Calculations on a C2SiTi4(10-11) slab [P63/mmc] with DFT-r2SCAN yield a surface energy of 2.16 J/m2.